LDA predicts that wurtzite AlN with Y on 33.3% of the cation sites (stress-free, one quasi-random Al32Y16N48 cell) has an ε$_{⊥}$^S (static, E ⊥ c) of 10.71 and an ε$_{33}$^S (static) of 14.22.
ωB97X-D3(BJ) predicts that gaseous CH2FO (name: fluoromethoxy radical) has an E$_{ZPE}$ of 0.828 eV, a lowest harmonic vibrational frequency of 559 cm⁻¹ and a maximum harmonic vibrational wavenumber of 2978 cm⁻¹.
HISS gives an O vacancy in amorphous InGaZnO4 (cooled at 3 K/ps) (168-atom sample no. 4, Fermi level at the conduction band minimum, against ½O2) (remark: a learned potential made the glass; not checked against measurements) a sum of the lowest formation energy and the long-range migration barrier, charge +2 of 5.01 eV.
r²SCAN-D4//ωB97X-D3(BJ) predicts that the Zr(C$_{2}$H$_{5}$)Cl$_{3}$···Al(C$_{2}$H$_{5}$)$_{2}$Cl product complex formed by gas-phase ligand exchange between ZrCl$_{4}$ and Al(C$_{2}$H$_{5}$)$_{3}$ (singlet) (remark: not checked against measurements) has an enthalpy relative to the separated reactants at 298 K of -86.0 kJ mol⁻¹.
r²SCAN ΔSCF on r²SCAN+rVV10 geometries predicts that an Al atom (in C2H5Al; bonded to 2 C, and to 2 O of the surface) of the adsorbed product of the step O-AlMe2* + H → O-AlMe(CH2)* + H2 (earlier: AlMe3 monomer binds at O-H and loses Me as CH4) on α-cristobalite SiO2(101) with 4.9 single silanols per nm² (coverage 0.61 per nm²) (remark: its lab check passed, but had no case like this; its calibration, in a metal, may not carry over; the product may have lower forms) has an Al 2p3/2 binding energy (referenced to the vacuum level of the adsorbate-free surface, calibrated to one measured line) of 79.25 eV.
scalar-relativistic Hartree-Fock predicts that the Ta + Ta system (two neutral atoms in free space) (lowest electronic state found, relative to the separate atoms) (remark: not checked against measurements) has a V(r = 0.9 Å) of 439.0 eV and a V(r = 1 Å) of 260.7 eV.
r²SCAN+rVV10 predicts that a free-standing (111) film of 5 cation layers cut from polar orthorhombic (Pca21) HfO2 (polar axis c, with 4 H2O taken up on each face and 1 × (H⁺ taken off on the positive face and H⁺ added on the negative face) per 45 Å² cell) (remark: not checked against measurements) has a mean bond distance from O to its 3 nearest-neighbor cations at the surface the polarization points away from of 2.11 Å, a mean atoms-in-molecules (AIM) charge per O atom bonded to 3 cations at the negative (P−) polar face of -1.32 e, a mean bond distance from O to its 4 nearest-neighbor cations at the surface the polarization points away from of 2.17 Å, a mean atoms-in-molecules (AIM) charge per O atom bonded to 4 cations at the negative (P−) polar face of -1.33 e, an average bond length of OH coordinated to 1 cation on the negatively polarized surface of 2.16 Å and a mean atoms-in-molecules (AIM) charge of OH linked to 1 cation on the negatively poled face of -0.68 e.
BEEF-vdW on rescaled rev-vdW-DF2 geometries gives P-substituted tetragonal MoSi$_{2}$(110) (one Mo site, 2.3 Å below the Mo/Si-terminated surface) (P relaxes off the site) (remark: the same calculation in rev-vdW-DF2 missed its lab check on pure metals; metastable, as a structure with a displaced host atom lies lower) a substitutional impurity formation energy (μ_P set by gaseous PH$_{3}$ minus 3/2 H$_{2}$, μ_Mo by bulk solid Mo) of 3.57 eV and a segregation energy E$_{seg}$ with respect to the same type of site at a depth of 4.6 Å (negative if this site is favoured) of -1.00 eV.
r²SCAN + transition-state theory with r²SCAN vibrations gives Al_Ni–V_Ni defect complex in Ni$_{5}$Al$_{3}$ (No. 65) (with the a axis shorter than b) (remark: this method missed its lab check on diffusion in compounds) a log₁₀ of the defect's own diffusivity parallel to c (cm²/s, not multiplied by defect concentration) at 300 °C of -19.3.
RPBE//r²SCAN+rVV10 predicts that the removal of one surface atom as SiCl2(g) on Cl-exchanged Si(111):H (one H per top Si atom) with 7.8 H per nm² converted to Cl (1.15 nm² cell) (remark: not checked against measurements; an upper bound) has a ΔE$_{removal}$ at the most favorable site found, with any ligands drawn from the surface of 4.12 eV.
optB88-vdW//rev-vdW-DF2 gives *CO$_{2}$ → *CO + *O over Ru(10$\bar{1}$5) (remark: the same calculation in rev-vdW-DF2 missed its lab check) an E$_{TS}$ − E$_{IS}$, with the adsorbed reactant as initial state of 0.55 eV and an E$_{a}$,app (from the gas-phase reactant) of -0.59 eV.
HISS predicts that V_O defect in amorphous In-Zn oxide, In/Zn = 1/2 (mean over sites) (remark: a learned potential made the glass; not checked against measurements; only 12 of 28 sites gave a value; in r2SCAN it would probably ionise first at most sites; a larger cell would probably lower r2SCAN's barrier at most sites) has a lowest single-hop barrier, charge 0, vacancy moving of 1.98 eV.
transition-state theory on PBEsol with r²SCAN+rVV10's prefactor predicts that an individual Mo ad-atom on Mo(110) whose topmost layer has one in four atoms replaced by Mg (remark: not checked against measurements; the added element's arrangement is assumed) has a surface-diffusion hop rate per path, lowest-barrier direction, 25 °C of 2.3e-20 s⁻¹, a surface-diffusion hop rate per path, lowest-barrier direction, 100 °C of 8.8e-14 s⁻¹, a surface-diffusion hop rate per path, lowest-barrier direction, 250 °C of 2.8e-06 s⁻¹ and a surface-diffusion hop rate per path, lowest-barrier direction, 400 °C of 0.041 s⁻¹.
r²SCAN on HSE06 geometries predicts that a Co interstitial ($\mathrm{Co_{i}}$) in 4H-silicon carbide (No. 186) (4H polytype, charge +1, spin 1, about C3v symmetry, nucleus: C with 4 Si at 1.88 to 1.90 Å, 5.01 Å from the atom with the most spin, mean of 6 alike) has a Voronoi atomic spin population ρ of 0.003 electrons.
r²SCAN gives a Ga atom (neighbours O at 1.84, 1.87 and 1.88 Å; H at 1.56 Å; nearest metal Zn at 2.94 Å; 1.56 Å from the defect) at interstitial H (charge -1; as H on metal; nearest metals Ga at 1.6 Å, Ga at 2.4 Å, In at 2.4 Å, Zn at 2.5 Å and Zn at 3.2 Å) in amorphous In-Ga-Zn oxide (In:Ga:Zn = 1:1:2) (remark: not checked against measurements; a learned potential made the glass; usually not the lowest form at this charge; without the cell's charged background, about 0.2 eV higher per unit of positive charge; with the core hole its sign may differ) a Ga 1s binding energy shift without final-state effects, relative to the Ga average in the defect-free film of -0.13 eV and an initial-state Ga 1s core-level binding energy shift relative to the same atom in the defect-free structure of 0.08 eV.
HSE06-D3(BJ)//r²SCAN+rVV10 predicts that the etch step *Mg + *OH + HCl(g) → *Mg-Cl + H2O(g) (HCl turning OH into H2O; once the site has reacted with 1 HCl) on unpassivated MgO(100) surface (1.41 nm² cell) has a calculated thin-slab bandgap (before the etch step, surface states included) of 4.89 eV, a slab HOMO energy vs. vacuum before the reaction step of -6.97 eV, a vacuum-referenced lowest unoccupied eigenvalue of the slab prior to the step of -2.09 eV, a calculated energy gap E$_{g}$ of the thin slab with its surface states at the transition state of 4.88 eV, a calculated thin-slab band gap including surface states after the reaction step and removal of any gaseous product of 4.06 eV and a highest occupied energy level of the slab relative to vacuum after the reaction step and removal of any gaseous product of -6.57 eV.